DFT results

RPBE ΔSCF on r2SCAN+rVV10 geometries predicts that a C atom (in C14H17Ru; bonded to H, 2 C and Ru, and to Ru of the surface; one of 2 alike) of the adsorbed product of the step Ru(EtCp)2 → C14H17Ru* + H* (Ru(EtCp)2 dissociates at a C-H bond of an ethyl's CH3) on adsorbate-free Ru (0001) facet (coverage 0.99 per nm²) (remark: not checked against measurements; the product may have lower forms) has a core-level C 1s binding-energy shift (relative to C bonded to H, 2 C and Ru in gaseous Ru(EtCp)2, 1.43, 1.43 and 2.18 Å from its heavy neighbours, after adding the adsorbate-free surface's work function) of 0.26 eV.
RPBE predicts that Cl at the bcc Mo Σ3(110) twist grain boundary (one solute atom per 0.84 nm²) (remark: only its sign in r2SCAN was checked against measurements) has a Rice-Wang change in the work of separation per solute atom (negative if embrittling) (solute left where the cleavage finds it) of -4.30 eV.
r²SCAN predicts that an O atom (bonded to 1 Ga and 2 Zn; 2.66 Å from the defect) at an O vacancy holding one H (charge +1; as H on metal; the missing O was bonded to 1 In and 3 Zn; nearest metals Zn at 1.9 Å, In at 1.9 Å, Zn at 2.0 Å, Zn at 3.1 Å and Zn at 3.2 Å) in low-density a-InGaZnO4 model with ρ = 4.75 g·cm⁻³ (remark: not checked against measurements; a learned potential made the glass; without the cell's charged background, about 0.2 eV higher per unit of positive charge; with the core hole its sign may differ) has an initial-state O 1s binding-energy shift (relative to its element's mean in the defect-free film) of 0.05 eV and an initial-state O 1s binding-energy shift (relative to the same atom without the defect) of 0.28 eV.
binary-encounter-Bethe (BEB) theory on Hartree-Fock orbitals with an ωB97M-V threshold gives gaseous IrBr(CO) (name: bromo(carbonyl)iridium) (remark: not checked against measurements; Hartree-Fock's electronic state may differ from DFT's) an electron-impact ionization rate coefficient (Maxwellian electrons, kT = 2 eV) of 4.1e-16 m³/s, an electron-impact ionization rate coefficient (Maxwellian electrons, kT = 3 eV) of 3.1e-15 m³/s, an electron-impact ionization rate coefficient (Maxwellian electrons, kT = 5 eV) of 1.9e-14 m³/s and an electron-impact ionization rate coefficient (Maxwellian electrons, kT = 10 eV) of 9e-14 m³/s.
r2SCAN+rVV10 predicts that polar orthorhombic (Pca21) ZrO2 with Sc on 18.8% of the cation sites and compensating vacancies on 4.69% of the O sites (stress-free, one quasi-random Zr26Sc6O61 cell, single domain, axis 1 the long one and 3 along the polarization as counted from fluorite) (remark: not checked against measurements; a more distorted form of the stress-free polar phase is lower) has an elastic constant C44 of 49 GPa, an elastic constant C55 of 59 GPa and an elastic constant C66 of 79 GPa.
r2SCAN+rVV10 gives a 6-atom Ir cluster on α-cristobalite SiO2(101) with 4.9 NH2 per nm² (lowest heaped or upright form) (remark: may include a change of the surface itself; the surface is metastable, as it has a lower form) a shortest Ir-Ir distance within the cluster of 2.34 Å, a shortest distance to a surface N atom of 2.16 Å, a net Bader charge on the cluster of -0.33 e, a net Hirshfeld spin moment on the cluster of 5.5 μB and an adhesion energy against the free cluster frozen in this shape (positive if bound) of 3.30 eV.
r2SCAN+rVV10 predicts that one Cr atom on free-standing monolayer 1H-WS2 with two S vacancies, one in each face and as close as they can be (where it lands) (remark: this method missed its lab check) has a distance from the sheet's mid-plane of 2.18 Å.
ωB97M-V//ωB97X-D3(BJ) predicts that e + GeHCl → Cl + GeH+ + 2e (dissociative ionization, gas phase) (remark: not checked against measurements) has a thermochemical threshold energy at 0 K of 11.71 eV.